KOH·2H2O in P4mm, #99, temperature: 400 by PET-MAD, by classical dynamics at 300 K → linear CTE at 300 K (MD, universal potential) 88.2 ppm/°C
Ta4CoAs in I422 by r²SCAN → E_f -0.38 eV per atom
RbBeAs in C2/m, #12 by HSE → B (HSE06) 25 GPa, HSE06 shear modulus G 13 GPa, Young's modulus calculated with HSE06 33 GPa
chalcopyrite lithium indium disulfide by GGA-PBE → E_f -0.95 eV per atom
Cu2CoSiS4 in I-42m, #121 by GGA-PBE → net magnetization 0.00 μB per atom
Li2Te (dilithium telluride) in P63/mmc, #194, start: r²SCAN by GW (G0W0@r²SCAN) → calculated energy gap 3.73 eV
ThCo4Sn in F-43m by r²SCAN (remark: the magnetic order is undecided) → net magnetization 0.99 μB per atom
HfZr2O in C2221, #20 by r²SCAN → ρ 8.85 g cm⁻³, ΔE vs. competing phases 10 meV per atom, cohesive energy Ec 6.64 eV per atom, DOS(EF) 0.62 per eV per atom